Computed values

Task: estimate the rev-vdW-DF2 result for the band of the O-H stretch of weakly hydrogen-bonded OH bonded to Si (the higher in wavenumber of 2 such; 2 modes per cell) at the reacting site before the step O-H* + SiH3(NiPr2) → O-SiH3* + HNiPr2 on (101)-oriented alpha-cristobalite SiO<sub>2</sub> with 4.9 Q3 Si-OH surface sites per nm² (1.6 nm² supercell) (remark: such values missed their lab check in r2SCAN+rVV10).
Answer: harmonic vibrational frequency (intensity-weighted average) 3622 cm-1